Simulation summary

Ir₈₀B₂₀ with an amorphous structure, melt-quenched | DFT (PBEsol) (remark: a learned potential made the glass) | shortest B–B distance 1.83 Å | d_min(B–Ir) 2.04 Å | shortest Ir–Ir distance 2.52 Å